Calculated properties

With r²SCAN+rVV10, we obtain for one triplet O2 molecule in vitreous GeS2 (at one cell's bottleneck, in a ring of 9 Ge and 9 S atoms, centred 2.48 Å from the nearest atom of the undisturbed glass, closest contact O to S 3.00 Å, at the transition state) (remark: a learned potential made the glass; the search can miss sites where the gas takes an electron or reacts; the top is approximate, as no saddle converged) a highest harmonic normal-mode frequency of the gas species with the glass network fixed of 1600 cm-1, a 2nd highest harmonic frequency of the guest (host atoms fixed) of 150 cm-1, a 3rd highest harmonic frequency of the guest (host atoms fixed) of 130 cm-1, an ω_harm of the guest (4th highest mode, fixed host) of 110 cm-1 and an ω_harm of the guest (5th highest mode, fixed host) of 80 cm-1.
With r²SCAN+rVV10, we obtain for one HF molecule in vitreous As2Se3 (at rest in the lowest-energy site of one cell, centered 2.92 Å from the nearest atom of the pristine glass, shortest contact H–Se 2.23 Å) (remark: a learned potential made the glass) a highest harmonic normal-mode frequency of the gas species with the glass network fixed of 3350 cm-1, a 2nd highest harmonic frequency of the guest (host atoms fixed) of 590 cm-1, a 3rd highest harmonic frequency of the guest (host atoms fixed) of 560 cm-1, an ω_harm of the guest (4th highest mode, fixed host) of 170 cm-1, an ω_harm of the guest (5th highest mode, fixed host) of 80 cm-1 and an ω_harm of the guest (6th highest mode, fixed host) of 50 cm-1.